{"formula": "short-circuited capacitor of tetragonal P4mm PbTiO₃(001) with VN(001) electrodes", "case": "17 cation planes thick, ending in PbO, rock-salt VN strained to fit the film, abrupt single-domain model, at the interface that the polarization points away from", "xc": "r2SCAN+rVV10", "remark": "not checked against measurements; the electrode is strained by up to 5.3%", "number of contacts per unit area between film O and electrode V atoms [per nm²]": 6.6, "shortest distance from a film oxygen atom to an electrode vanadium atom [Å]": 1.73, "avg. contact length, film O to electrode V [Å]": 1.73, "number of contacts per unit area between film Pb and electrode V atoms [per nm²]": 6.6, "shortest distance from a film lead atom to an electrode vanadium atom [Å]": 3.16, "avg. contact length, film Pb to electrode V [Å]": 3.16}
{"formula": "a shorted capacitor of polar (Pca21) Hf0.5Zr0.5O2 (111) between V(111) electrodes", "case": "6 cation planes thick, ordered alloy, bcc V strained to fit the film, abrupt single-domain model, polarization counted from cubic fluorite, at the interface that the polarization points away from", "xc": "r2SCAN+rVV10", "remark": "not checked against measurements; an electrode reconstructed", "number of contacts per unit area between film O and electrode V atoms [per nm²]": 15.5, "shortest distance from a film oxygen atom to an electrode vanadium atom [Å]": 1.93, "avg. contact length, film O to electrode V [Å]": 2.04, "number of contacts per unit area between film Hf and electrode V atoms [per nm²]": 22.1, "shortest distance from a film hafnium atom to an electrode vanadium atom [Å]": 2.78, "avg. contact length, film Hf to electrode V [Å]": 3.50}
{"formula": "a shorted capacitor of polar (Pca21) HfO2 (111) between V-ended VN(111) electrodes", "case": "6 cation planes thick, rock-salt VN strained to fit the film, abrupt single-domain model, polarization counted from cubic fluorite, at the interface that the polarization points away from", "xc": "r2SCAN+rVV10", "remark": "not checked against measurements; the electrode is strained by up to 7.3%; an electrode reconstructed", "number of contacts per unit area between film O and electrode V atoms [per nm²]": 22.3, "shortest distance from a film oxygen atom to an electrode vanadium atom [Å]": 2.07, "avg. contact length, film O to electrode V [Å]": 2.18, "number of contacts per unit area between film Hf and electrode V atoms [per nm²]": 35.7, "shortest distance from a film hafnium atom to an electrode vanadium atom [Å]": 2.75, "avg. contact length, film Hf to electrode V [Å]": 3.29}
{"formula": "(001)-oriented o-Hf₀.₅Zr₀.₅O₂ (Pca2_1) between two shorted SrVO₃(001) electrodes terminated by VO₂ planes", "case": "8 cation planes thick, ordered alloy, cubic perovskite SrVO3 strained to fit the film, abrupt single-domain model, polarization counted from cubic fluorite, at the interface that the polarization points away from", "xc": "r2SCAN+rVV10", "remark": "not checked against measurements; the electrode is strained by up to 6.8%; an electrode reconstructed", "number of contacts per unit area between film O and electrode V atoms [per nm²]": 7.6, "shortest distance from a film oxygen atom to an electrode vanadium atom [Å]": 1.79, "avg. contact length, film O to electrode V [Å]": 1.79, "number of contacts per unit area between film Hf and electrode O atoms [per nm²]": 3.8, "minimum Hf(film)–O(electrode) interatomic distance d_min [Å]": 2.36, "avg. contact length, film Hf to electrode O [Å]": 2.36}
{"formula": "short-circuited V/BaTiO₃/V heterostructure (tetragonal P4mm film, all layers (001)-oriented)", "case": "17 cation planes thick, ending in TiO2, bcc V strained to fit the film, abrupt single-domain model, at the interface that the polarization points toward", "xc": "r2SCAN+rVV10", "remark": "not checked against measurements; the electrode is strained by up to 5.9%", "number of contacts per unit area between film O and electrode V atoms [per nm²]": 12.7, "shortest distance from a film oxygen atom to an electrode vanadium atom [Å]": 1.93, "avg. contact length, film O to electrode V [Å]": 1.93, "number of contacts per unit area between film Ti and electrode V atoms [per nm²]": 31.8, "shortest distance from a film titanium atom to an electrode vanadium atom [Å]": 2.77, "avg. contact length, film Ti to electrode V [Å]": 2.89}